[SOGGA11] ZnPt2Si2 (C2/m), same cell size and shape as MgPt2Si2: DOS within ~0.2 eV of EF = 0.344 states/eV per atom
[LDA] AgCaCoH6 (F-43m): E_f = -0.42 eV/atom
[PBEsol] ScLiGa2 (R-3m): incompressibility = 65 GPa
[G0W0+BSE] B1 cesium bromide: index of refraction at 589 nm (excitons included) = 1.663 [experimental value: CsBr (Pm-3m): refractive index 1.66 (mid-IR optics)]
[r2SCAN] RhAl (P42/mmc): mass density = 7.695 g/cm^3, mean NN distance = 2.602 Å, cell parameter a = 5.515 Å, length of lattice vector c = 3.686 Å, mean Rh-site bond distance (CN = 12) = 2.690 Å [experimental value: RhAl (Pm-3m): density 8.1 g/cm³ (X-ray)]
[MACE-MPA-0 (machine-learned potential)] RhNiCuAl3 (P4mm): isotropic shear modulus μ (Hill approximation) = 70.66 GPa, Young's modulus E in the Hill approximation = 185.1 GPa, elastic stiffness c11 = 217.8 GPa, elastic stiffness c12 = 132.6 GPa, elastic stiffness c13 = 135.2 GPa, elastic stiffness c33 = 220.0 GPa
[HLE16] MgZn4SSe4 (R3m), at 4.5 GPa: calculated Eg = 3.06 eV
[PBEsol] HfFe5 (Cmmm) (remark: without LO-TO splitting): ω_max(Γ) = 281 cm-1
[PBEsol] BaLa2Se3 (P-3m1), +3.6% shear strain between [11-20] and [0001]: lowest optical phonon frequency at Γ (imaginary shown as negative) = 69.32 cm-1
[AM05] HfTaW2Si2 (Fmm2): E_f = -0.44 eV/atom
[LDA+U] BaSrZnTeO6 (F-43m): isotropic shear modulus μ (Hill approximation) = 76.68 GPa, Young's modulus E in the Hill approximation = 196.4 GPa, elastic stiffness c11 = 231.0 GPa, elastic stiffness c12 = 108.2 GPa, elastic stiffness c44 = 89.00 GPa
[rVV10] ordered GaTe0.5S0.5 (P-3m1) (remark: without LO-TO splitting): ω_max(Γ) = 286 cm-1